PBEsol predicts that Ta3W2 in I4/mmm has an energy of formation of -0.09 eV per atom.

HSE06 gives ScInSe2 in R3m an energy of formation of -1.34 eV per atom.

LDA predicts that Sc5Co4Pt in P4/mmm (remark: doubtful: it includes the strain energy of another functional's geometry) has an energy of formation of -0.53 eV per atom.

LDA gives Ba2SrB2O6 in R-3m an energy of formation of -3.11 eV per atom.

r²SCAN gives Ba2CrTeO6 in Fm-3m an energy of formation of -2.29 eV per atom.

rev-vdW-DF2 predicts that In2Sb in P63/mmc has an energy of formation of -0.01 eV per atom.

optB86b-vdW predicts that MgZn5S4Se2 in P3m1 (remark: doubtful: it includes the strain energy of another functional's geometry) has an energy of formation of -0.91 eV per atom.

TM predicts that Ag2AsOF5 in Imm2 has an energy of formation of -1.46 eV per atom.

PBEsol gives ordered Mg0.5Hg0.5Se in P2_1/m an energy of formation of -0.68 eV per atom.

SevenNet-0 (machine-learned potential) predicts that CdZrO3 in Pnma has an energy of formation of -2.41 eV per atom.

PBEsol gives Ag3Cu in P4/mmm an energy of formation of 0.05 eV per atom.

r2SCAN+D3(BJ) gives SrAl2C2 in P-3m1 an energy of formation of -0.27 eV per atom.

HSE06 predicts that Cu2CdSiTe3S in Cm has an energy of formation of -0.37 eV per atom.

LDA gives Bi2SSe2 in R-3m an energy of formation of -0.37 eV per atom.

OFR2 predicts that tetragonal Nb4N3 (remark: doubtful: it includes the strain energy of another functional's geometry) has an energy of formation of -1.21 eV per atom.

SCAN predicts that Sc5InN6 in Pmmm (remark: doubtful: it includes the strain energy of another functional's geometry) has an energy of formation of -1.82 eV per atom.

r2SCAN+D4+SOC gives Ag4Al in Cmmm an energy of formation of 0.08 eV per atom.

MACE-MPA-0 (machine-learned potential) predicts that NiAgBi4 in P4/mmm has an energy of formation of 0.05 eV per atom.

PET-OMAD-S (machine-learned potential) predicts that Y2CuAl in P4/mmm has an energy of formation of -0.33 eV per atom.

WC predicts that Ca3S2Se in P-3m1 (remark: doubtful: it includes the strain energy of another functional's geometry) has an energy of formation of -2.16 eV per atom.

BEEF-vdW gives Hf2Ta2C3N in Pmmm an energy of formation of -0.97 eV per atom.

HSE06 gives Mo3In in P4/mmm (remark: doubtful: it includes the strain energy of another functional's geometry) an energy of formation of 0.27 eV per atom.

HSE06 gives HfMoSi2C4 in P3m1 an energy of formation of 0.09 eV per atom.

PBEsol predicts that Al6P3AsSb2 in P3m1 has an energy of formation of -0.32 eV per atom.